Computed values

PBEsol ΔSCF on r2SCAN+rVV10 geometries run on amorphous Al₂O₃ bearing 7.2 OH groups per square nanometer, surface Al atom (bonded to 5 O, and to Br of the adsorbate; 2.0 Å below the adsorbate-free surface's top heavy atom) beside intact adsorbed HfBr4, coverage 0.90 per nm² (remark: its lab check passed, but had no case like this; one small patch, and a learned potential made the glass; the surface is metastable, as it has a lower form; a bond of the surface opens) finished: Al 2p3/2 CLS relative to the substrate component = 0.46 eV